formula & space group & method & bulk modulus K [GPa] & lab value \\
\hline
hcp cobalt metal & P6$_{3}$/mmc, hexagonal & EAM (force field) & 189 & bulk modulus = 183 GPa (ε, 298 K) \\
fluorite-type CoSi2 & Fm-3m & GGA-PBEsol & 195 & CoSi2 (Fm-3m): bulk modulus = 158 GPa (298 K, 660 A film on Si(100), from fitted C11 and C12, Brillouin scattering) \\
InAl$_{5}$P$_{6}$ & P31m, trigonal & PET-OMAD-S (machine-learned potential) & 79 & - \\
ScTaO4 & I-4m2 & SevenNet-l3i5 (machine-learned potential) & 173 & - \\
Sc2PbTe4 & Pnma & PET-OMAD-S (machine-learned potential) & 42 & - \\
Mg5Se4Te & Imm2 & PET-OMAD-S (machine-learned potential) & 43 & - \\
Al3NPAs & P3m1 & PET-MAD-S 1.6 (machine-learned potential) & 95 & - \\
GaBaCuF$_{6}$ & P312, trigonal & PET-MAD-S 1.6 (machine-learned potential) & 60 & - \\
Pb2HfTiO6 & P4mm & r²SCAN & 121 & - \\
Al$_{3}$PAs$_{2}$ & P3m1, trigonal & GGA-PBEsol & 77 & - \\
OsPSb & Pmn2$_{1}$, orthorhombic & PET-MAD-S 1.6 (machine-learned potential) & 148 & - \\
Al$_{2}$IrLi & Fm-3m, cubic & PET-OMat-S (machine-learned potential) & 135 & - \\
Hf3Zr2S10 & P-3m1 & MACE-MPA-0+D3(BJ) (machine-learned potential) & 46 & - \\
ordered In$_{0.2}$Al$_{0.8}$ & R-3m, rhombohedral & PET-OMat-S (machine-learned potential) & 57 & - \\
PbLi$_{2}$O$_{2}$ & P2$_{1}$2$_{1}$2$_{1}$, orthorhombic & MACE-MPA-0 (machine-learned potential) & 29 & - \\
AlGa$_{2}$N$_{3}$ & I-4m2, tetragonal & GGA-PBE & 179 & - \\